When In2MgTe4 (space group I4/m, #87) is calculated with PET-OMAD-S (machine-learned potential), the softest optical mode frequency at q = 0 (negative if unstable) is 30.48 cm⁻¹.
When ZnCdSe2 (space group Cm, #8) is calculated with WC, the ΔH_f is -0.57 eV per atom.
We ran HSEsol on Zn2Ag2Y (space group I4/mmm, #139) (+2.4% (110) biaxial strain, out-of-plane dimension fixed) and found that its density of states within about 0.2 eV of the Fermi energy is 0.450 states/eV per atom, its strain energy E_s is 13.19 meV atom⁻¹ and its mean in-plane stress σ_∥ (positive = tensile) is 4.312 GPa.
When HfZrMoIr (space group P4mm) is calculated with HSE06, the softest optical mode frequency at q = 0 (negative if unstable) is 96.44 cm⁻¹.
We ran AK13 on AlIn2P2Sb (space group Cm, #8) and found that its calculated min. direct gap is 1.367 eV.
We ran mBEEF on AlIn2As2Sb (space group I-4m2, #119) (at p = 6 GPa) and found that its mean atomic volume is 26.0 Å^3/atom.
When Al6P5As (space group P3m1, #156) (at p = 1.5 GPa) is calculated with PET-OMAD-S+D3(BJ) (machine-learned potential), the mean atomic volume is 20.0 Å^3/atom.
We ran PBEsol+DMFT on GaAu2Mn (space group Fm-3m, #225) (uniaxially strained by +2.4% along [110]) and found that its maximum long-time d-shell magnetic moment in the paramagnetic phase is 3.793 μ_B and its largest equal-time local magnetic moment of any d shell is 3.888 μ_B.
We ran PBEsol on AlIrO4 (space group I41md, #109) (remark: doubtful) and found that its bulk resistivity at room temperature is 30.2 μΩ cm.
When V3TaO10 (space group P1, #1) is calculated with PET-OMat-S+D3(BJ) (machine-learned potential), the aggregate shear-wave velocity V_S is 3.552 km/s and the θ_D^el is 530.2 K.
We ran TM on NbZrAs (space group I4/mmm, #139) (biaxial ε_∥ = +1.6%, (001) plane) and found that its mean atomic volume is 18.6 Å^3/atom.
When cubic double perovskite WZnBa2O6 (biaxial ε_∥ = +2.4%, (110) plane) is calculated with PET-OMAD-S (machine-learned potential), the strain energy E_s is 11.22 meV atom⁻¹ and the mean in-plane stress σ_∥ (positive = tensile) is 5.445 GPa.